layered hexagonal (held flat) Al0.75Sc0.25N with C on 2.08% of the anion sites and O on 2.08% of the anion sites, zero stress, one Al36Sc12CN46O special quasirandom structure (SQS) / r²SCAN+rVV10 / effective coordination number of Al 4.5 / d_mean(Al), bond length 1.963 Å / effective coordination number of Sc 4.9 / d_mean(Sc), bond length 2.107 Å / effective coordination number of N 4.5 / d_mean(N), bond length 1.992 Å
rock salt AlN with As on 4.17% of the anion sites, fully relaxed Al48N46As2 supercell / r²SCAN+rVV10 / effective coordination number of Al 5.7 / d_mean(Al), bond length 2.034 Å / effective coordination number of N 5.8 / d_mean(N), bond length 2.029 Å / effective coordination number of As 6.0 / d_mean(As), bond length 2.268 Å